Computed values

PBEsol ΔSCF on HSE06 geometries run on SiO2 on the polar faces of 4H-SiC, C atom (bonded to 1 C at 1.51 Å and 3 Si at 1.94 to 1.98 Å; 1.6 Å from the defect's centre; 6.3 Å into the 4H-SiC from the interface at the Si face (0001) of 4H-SiC) at a Si vacancy (charge +2; 5.8 Å into the 4H-SiC from the interface at the Si face (0001) of 4H-SiC) in a stack (remark: atoms' shifts narrowly missed their lab check; one small model of the interface; atoms move off their sites) finished: C 1s core-level shift (CLS) referenced to the same atom in the defect-free cell = 1.68 eV, initial-state component of the C 1s CLS vs. the same atom in the defect-free cell = 1.86 eV, final-state component of the C 1s CLS vs. the same atom in the defect-free cell = -0.18 eV
PBEsol on HSE06 geometries run on 4H-SiC (P63mc, no. 186), Ir in an interstitial position (Ir_{i}), 4H polytype, charge +2, spin 1/2, about Cs symmetry, nucleus: Si with 4 C at 1.76 to 2.04 Å and 1 Ir at 2.18 Å, 2.18 Å from the atom with the most spin (remark: this charge is never the stable one; sensitive to the k-mesh) finished: Voronoi spin population of the atom = 0.035 electrons